Calculated properties

crystal, space group, case, method, remark, result, experimental value
VMo, Fd3̄m, "(1 1 0) slab, 12.9 Å slab", PBEsol, -, theoretical bandgap 0.00 eV, -
stannite Cu₂CdSiTe₄, -, "bismuth-on-cadmium substitution, 1 out of 4", HSE06, doubtful, total spin moment ms of the cell 0.000 μB; maximum spin magnetic moment on a single atom 0.000 μB, -
Ru3Co3Ni2Al4, P2/m, "(100) surface, 18.2 Å film", HSE06, -, theoretical bandgap 0.00 eV, -
Ti₃FeRu₅Si₃, Imm2, -, HSE06, -, theoretical bandgap 0.95 eV, -
Y₅Cu₄Ga, P4/mmm, -, r2SCAN, -, volume per atom 21.2 Å^3/atom, -
Au₂InSn, R3m, "(112̄0) slab, 4.0 Å slab", LDA, doubtful, electronic DOS in a window of about ±0.2 eV centered on the Fermi energy 0.442 states/eV per atom, -
InP, P4₂/mnm, "(0 0 1) slab, 6.2 Å slab", HSE06, -, theoretical minimum direct band gap 1.133 eV, bulk InP (F-43m): band gap = 1.41 eV (direct)
YMn₄Si₂, Cmmm, "(1 0 0) slab, 9.6 Å slab", r2SCAN, -, electron work function 4.52 eV, -
MgYCuP2, P3m1, "In substituting for Mg, 1 in 9", LDA, doubtful: it includes the strain energy of another functional's geometry, substitution energy E_sub 1.68 eV, -
TaIr₄Al₅, P4/mmm, "indium-on-aluminum substitution (site 2 of 3), 1 out of 20", r2SCAN, -, electronic DOS in a window of about ±0.4 eV centered on the Fermi energy 0.246 states/eV per atom, -
MnRuNiAl, F4̄3m, -, LDA, -, electronic DOS in a window of about ±0.2 eV centered on the Fermi energy 0.746 states/eV per atom; mean Fermi speed 1.618 10⁵ m/s; degree of spin polarisation around EF 62.21 %; maximum spin magnetic moment on a single atom 2.986 μB, -
Ba₃Pd₂Zn₄, C2/m, -, LDA, -, electronic DOS in a window of about ±0.2 eV centered on the Fermi energy 0.601 states/eV per atom, -
PtPd6Au2, C2/m, "(100) surface, 4.2 Å film", LDA, -, electron work function 5.18 eV, -
orthorhombic MgSiN₂, -, "antimony-on-magnesium substitution, Sb doping level: 25%", HSE06, -, total spin moment ms of the cell 1 μB, -
Sr₄Sb₂O, I4mm, -, PBEsol, -, Debye temperature derived from elastic moduli 251.4 K, -
Y2NiSi3, P6/mmm, "neutral B interstitial, 24-atom cell, from the pure elements", optB88-vdW, doubtful: it includes the strain energy of another functional's geometry, energy of formation 1.33 eV, -
NaMgSO₄F, C2/c, "neutral fluorine vacancy, 32-atom simulation cell, with respect to the elemental phases", LDA, -, energy of formation 7.43 eV, -
HgSnS, P21/m, "(010) surface, 6.0 Å film", rMS-RPBEl, doubtful, IP 4.78 eV, -
ScMnPb, P4/nmm, -, PBEsol+DMFT, -, theoretical bandgap 0.00 eV, -
Fe2HfSi2, Pbcm, "(010) surface, 3.5 Å film", TM, doubtful: it includes the strain energy of another functional's geometry, surface energy per unit area 2.94 J m-2, -
Hf₃Ni₄Ge₂Si₂, Immm, -, r2SCAN, -, electronic DOS in a window of about ±0.4 eV centered on the Fermi energy 0.344 states/eV per atom; Hill shear modulus 112.0 GPa; E_VRH 278.1 GPa; Voigt-Reuss-Hill Poisson ratio ν_VRH 0.242; longitudinal sound velocity vl (polycrystalline) 5.650 km s⁻¹; aggregate shear-wave velocity VS 3.295 km s⁻¹, -
ordered Pt₂Ge₀.₂Si₀.₈, P1̄, "tin-on-silicon substitution (site 2 of 2), 1 out of 8", PBEsol, -, substitution energy E_sub 1.06 eV, -
Cd₃HgSe₂Te₂, Pm, -, HSE06, -, theoretical maximum gap around the Fermi energy 0.534 eV; theoretical occupied-unoccupied gap 0.534 eV, -
BeO, P6₃/m, "(0001) slab, 8.3 Å slab", TASK, -, IP 7.68 eV, -
Pt₂PdGe₄, R3̄m, "(112̄0) slab, 9.9 Å slab", r2SCAN, -, surface energy per unit area 0.99 J m-2, -
Mg₂SiO₄, Fddd, "indium-on-silicon substitution, 1 out of 4", HSE06, -, theoretical maximum gap around the Fermi energy 4.312 eV; theoretical occupied-unoccupied gap 0.388 eV; total spin moment ms of the cell 1 μB; maximum spin magnetic moment on a single atom 0.212 μB, "undoped Mg2SiO4 (forsterite, Pnma): band gap = 8.7 eV (300 K, normal-incidence specular reflectance)"
Ti₅Ge₃, P6₃/mcm, "cobalt-on-germanium substitution, 1 out of 12", AM05, doubtful: it includes the strain energy of another functional's geometry, substitution energy E_sub 1.78 eV, -
NbRu2Ni, P4/mmm, "Zr substituting for Nb, 1 in 8", r2SCAN+SOC, -, electronic DOS in a window of about ±0.4 eV centered on the Fermi energy 0.800 states/eV per atom, -
VPdNi4, F-43m, "Zn substituting for Pd, 1 in 4", HSE06, -, substitution energy E_sub -0.05 eV, -
GaAlTeSe, P3m1, "neutral Li interstitial, 48-atom cell", r2SCAN+D3(BJ), -, largest atomic shift in the host crystal 0.120 Å, -
BaAgGaGe₂, I4̄m2, "(1 0 0) slab, 9.2 Å slab", r2SCAN, -, mean NN distance 2.756 Å; film thickness t from the outermost nuclear positions 7.191 Å; minimum interatomic distance 2.531 Å, -
Pd8Cu2In, C2/m, "(100) surface, 6.6 Å film", SOGGA, -, electron work function 4.83 eV, -